Calculated properties

Calculations on an O atom (bonded to 3 In and 1 Zn; 2.91 Å from the defect) at an O vacancy holding two H (charge +2; as one H on metal and a hydroxyl; the missing O was bonded to 2 In and 1 Zn; nearest metals In at 2.1 Å, In at 2.1 Å, Zn at 2.6 Å, Zn at 3.6 Å and Zn at 3.6 Å) in underdense amorphous InGaZnO₄ of density 5.53 g/cm³ with r2SCAN (remark: not checked against measurements; a learned potential made the glass; without the cell's charged background, about 0.2 eV higher per unit of positive charge; with the core hole its sign may differ) yield an initial-state O 1s binding-energy shift (relative to its element's mean in the defect-free film) of -0.01 eV and an initial-state O 1s binding-energy shift (relative to the same atom without the defect) of 0.19 eV.